formula; symmetry; system; functional; remark; result
Hf3GeO8; I-42m; Sb_Ge center; r²SCAN with HSE06 band edges; -; emission linewidth at 300 K for hole capture by the -1 charge state 0.71 eV
Ag2InBS4; I-4; V_In center, optimal growth conditions for forming the defect; r²SCAN with HSE06 band edges; -; midgap formation energy 1.88 eV
AlSiSe3; P-31m; V_Al center, optimal growth conditions for forming the defect; r²SCAN+rVV10 with HSE06 band edges; further charges may be stable; "E_form at the VBM (q = 0) 4.08 eV; E_form at the VBM (q = -2) 5.56 eV; E_form at the VBM (q = -3) 7.45 eV"
AgInTe1.25Se0.75; I-42d; disordered solid solution; DFT-HSE06; -; calculated E_gap 0.88 eV
HgZn3Te4; Pmn2_1; H_i center; r²SCAN+rVV10 with HSE06 band edges; -; "(+1/-1) defect level above the top of the valence band 0.81 eV; (+1/-1) defect level below the bottom of the conduction band 0.83 eV"
HfO2; Pca21; Be on Hf's site; DD-RSH-CAM; -; "(0/-2) defect level above the top of the valence band 2.23 eV; (0/-2) defect level below the bottom of the conduction band 4.96 eV"
olivine MnPO4(110) slab; -; terminated by O over O and P, from the bulk band edges; r²SCAN+U; -; E_vac − E_CBM 7.45 eV
4H-SiC; -; As_Si-Sc_Si associate; DFT-HSE06; -; "binding energy (positive if bound) for Fermi level at the valence band maximum 0.12 eV; binding energy (positive if bound) for Fermi level in the middle of the gap 0.39 eV; binding energy (positive if bound) for Fermi level at the conduction band minimum 0.39 eV; binding energy (positive if bound) for neutral pair from neutral constituents 3.06 eV"
zircon-type HfSiO4; -; Cl_i center; DD-RSH-CAM; -; "zero-phonon line (ZPL) for electron capture at q = 0 5.15 eV; reorganisation energy λ for electron capture by a centre of charge 0 1.87 eV; mean phonon energy of the q → q − 1 electron-capture transition with q = 0 63 meV; S (Huang–Rhys, lower bound) for e⁻ capture at q = 0 29.6; classical barrier for electron capture by multiphonon emission at a center of charge 0 1.43 eV; peak photon energy emitted if electron capture by the 0 charge state is radiative 3.28 eV"
Au2(SeO3)2(SeO4); Cmc2_1; self-trapped hole (STH); r²SCAN+rVV10; -; "EST 0.29 eV; level position above the VBM 1.30 eV; energy cost of the lattice distortion 1.01 eV"
RbH2PO3; P21/c; C on O's site, site 4e at 0.33 0.13 0.76; DFT-HSE06; further charges may be stable; "(+2/0) defect level above the top of the valence band 3.11 eV; (+2/0) defect level below the bottom of the conduction band 4.99 eV; acceptor ionization energy (0/-1) 3.53 eV; (0/-1) defect level below the bottom of the conduction band 4.57 eV; (-1/-2) defect level above the top of the valence band 5.99 eV; (-1/-2) defect level below the bottom of the conduction band 2.11 eV"
Sc2Te0.312Se2.688; Fddd; disordered solid solution; DFT-HSE06; -; calculated E_gap 1.23 eV
Ag4SiO4; P4_2/n; electron self-trapping; DFT-r2SCAN; no self-trapped carrier was found; EST 0.00 eV
YBS3O12; C2/c; -; r²SCAN with HSE06 band edges; only lower bounds; "p-type Fermi-level pinning energy relative to the valence band maximum 0.82 eV; depth of the n-type pinning level below EC 2.97 eV"
Cu2ZnIn2S5; Cm; neutral V_Zn center, at the Zn-rich extreme; DFT-r2SCAN; -; unrelaxed formation energy E_f 2.21 eV
Cd2SiAs4; Pnma; Te on As's site, site 4c at 0.1 0.25 0.96; r²SCAN with HSE06 band edges; further charges may be stable; "(+1/0) defect level above the top of the valence band 0.76 eV; donor ionization energy (+1/0) 0.02 eV"